* distorted cubic TaN(100) without adsorbates, surface Ta atom (bonded to 5 N, and to N of the adsorbate; 0.5 Å below the adsorbate-free surface's top heavy atom) beside reacted SiMe3(NMe2) (split into C3H9Si (on N) and C2H6N (on Ta)), 0.65 nm⁻² coverage: PBEsol ΔSCF on r2SCAN+rVV10 geometries (remark: its lab check passed, but had no case like this; the thin slab distorts; the surface is metastable, as it has a lower form; the slab is probably too thin, so it may be 0.4 eV off; other products may be lower) core-level Ta 4f7/2 binding-energy shift (relative to the substrate's own line) -0.22 eV